[DFT-LDA] tetragonal Eu2ZnGe2OS6 [P-421m, tetragonal]: energy of formation = -1.32 eV/atom